DFT results

Zr8In4Cd3Ga (I4/mmm)
functional: PET-OMat-S (machine-learned potential)
remark: without LO-TO splitting
highest-frequency Γ mode without LO–TO splitting: 211 1/cm

V$_7$Cu (I4/mmm, #139)
functional: r2SCAN+rVV10
density of states within about 0.2 eV of the Fermi energy: 1.123 states/eV per atom

Nb$_4$O$_5$ (P4$_2$/nmc, #137), biaxial ε$_∥$ = +1.2%, (100) plane
functional: r2SCAN
power reflection coefficient at 589 nm: 42.92 %
refractive index at 589 nm: 4.349
extinction coefficient at 589 nm: 1.364
refractive index at 193 nm: 1.865
extinction coefficient at 193 nm: 1.162

SrCoPdO$_6$ (P-31m, #162), uniaxial strain ∥ [0001]: +1%
functional: r2SCAN
volume: 13.1 A^3/atom

UReB$_3$ (P6$_3$/mmc, #194), biaxial ε$_∥$ = +2.4%, (0001) plane
functional: r2SCAN+SOC
density of states within about 0.2 eV of the Fermi energy: 0.908 states/eV per atom
E(ε) − E(0): 25.48 meV per atom
mean in-plane stress (negative in compression): 14.07 GPa

C$_4$H$_{12}$P$_{10}$S$_8$ (P-1, #2), under 2 GPa
functional: r2SCAN+D3(BJ)
volume: 14.6 A^3/atom

Cr$_2$InC (P6$_3$/mmc, #194), constrained to the V$_2$InC lattice
functional: PBEsol+DMFT
highest long-lived on-site d-electron moment in the paramagnetic (PM) phase: 0.672 Bohr magnetons
highest instantaneous on-site magnetic moment of the d electrons: 2.082 Bohr magnetons
quasiparticle mass renormalization: 1.601

WTi$_2$Se$_6$ (P-31m, #162)
functional: PBEsol
ΔH$_f$: -0.70 eV/atom

CrV$_2$MoO$_6$ (R3, #146), ε$_{biax}$ = -2.4% in the (0001) plane, all other strains zero
functional: r2SCAN
remark: doubtful
net magnetization: 0.10 μB/atom

CdHfN$_2$ (I4$_1$/amd, #141)
functional: LAK
calculated minimum direct energy gap: 2.393 eV

La$_2$Y$_2$In$_2$O (I4/mmm, #139)
functional: HSE06
density of states within about 0.2 eV of the Fermi energy: 0.310 states/eV per atom
Voigt–Reuss–Hill shear modulus: 40.13 GPa
Hill Young's modulus E$_H$: 98.98 GPa
elastic constant C$_{11}$: 122.8 GPa
elastic constant C$_{12}$: 48.96 GPa
elastic constant C$_{13}$: 28.92 GPa

Zn$_3$SeTe$_2$ (C222, #21), biaxial ε$_∥$ = +0.75%, (001) plane
functional: AM05
calculated minimum direct energy gap: 0.185 eV

CoCuO4 (Cmmm)
functional: MACE-MPA-0 (machine-learned potential)
remark: without LO-TO splitting
highest-frequency Γ mode without LO–TO splitting: 579 1/cm

Nb4WMo3 (I4/mmm), I4/mmm order with 50% unlike pairs
functional: PBEsol
density of states within about 0.4 eV of the Fermi energy: 0.676 states/eV per atom
ΔE relative to the P4/mmm configuration: 0.874 meV per atom

Sc5PSe4 (I4/m)
functional: r2SCAN
unit-cell parameter a: 8.635 Å
cell length c: 5.427 Å
density ρ: 4.692 g/cm^3
average nearest-neighbor distance: 2.621 Å
minimum first-shell distance around Sc: 2.522 Å
d$_{max}$ from Sc to its first coordination shell: 2.894 Å

ZrNiCuSi$_2$ (I-4m2, #119)
functional: PBEsol
elastic constant C$_{33}$: 291.0 GPa
elastic constant C$_{44}$: 105.3 GPa
ν (Hill average): 0.276
polycrystalline longitudinal elastic wave velocity v$_l$: 6.737 km s⁻¹
shear sound speed (polycrystalline): 3.750 km s⁻¹
elastic Debye temperature θ$_D$: 519.8 K

Hf$_2$Ag (Cmmm, #65)
functional: r2SCAN
density of states within about 0.2 eV of the Fermi energy: 1.183 states/eV per atom
Voigt–Reuss–Hill shear modulus: 30.20 GPa
Hill Young's modulus E$_H$: 83.30 GPa
ν (Hill average): 0.379
polycrystalline longitudinal elastic wave velocity v$_l$: 3.479 km s⁻¹
shear sound speed (polycrystalline): 1.535 km s⁻¹

Sr$_2$ScIn$_3$O$_8$ (R-3m, #166)
functional: GW (G0W0 from PBEsol)
calculated electronic band gap: 3.49 eV

YTi2B2 (I4/mmm), on the lattice of LaTi2B2
functional: TM
calculated electronic band gap: 0.00 eV

Al5NAs2Bi2 (R3m), on the lattice of Al5NAs2Sb2
functional: HSE06
calculated electronic band gap: 0.00 eV

ZnSb$_2$ (P-3m1, #164)
functional: r2SCAN
volume: 24.7 A^3/atom

Au$_8$Cd$_3$ (C2/m, #12), constrained to the Au$_8$Ag$_3$ lattice
functional: optB86b-vdW
density of states within about 0.4 eV of the Fermi energy: 0.283 states/eV per atom

VF3Cl (Pm-3m)
functional: r2SCAN
volume: 12.3 A^3/atom

Ge$_2$H$_4$O$_2$SSe (Pc, #7), under 1 GPa
functional: rVV10
effective mass of electrons: 0.69 m_e